Simulation summary

| Compound | Symmetry | System | Functional | Calculated Eg [eV] | measured |
|---|---|---|---|---|---|
| hexagonal indium metal (In) | P6_3/mmc | (0001) face, 19.0 Å thin film | WC | 0.00 | bulk In (phase not stated): band gap 0 eV (a metal, no gap) |
| matlockite-type BaFCl(100) surface | - | 11.1 Å thin film | HSE06@PBE | 6.15 | - |
| rhombohedral InAlPAs(11-20) surface | R3m | 4.1 Å thin film | HSE06@PBE | 2.59 | - |
| trigonal Nb2CN(11-20) surface | P3m1 | 4.9 Å thin film | PW91 | 0.00 | - |